## orthorhombic YCoGe2 [Cmcm, orthorhombic]
r²SCAN+SOC results
remark: not checked against measurements
ħ²ω_p² (Drude, E ∥ a): 24.6 eV²
squared Drude plasma frequency (ħω_p)² along b: 7.62 eV²
square of the intraband plasma energy along the c axis: 31.7 eV²